Simulation summary

Sn2SeSO8, sheet; PBEsol; energy of mixing from SnSO4 and SnSeO4 as such sheets: 1.628 meV/atom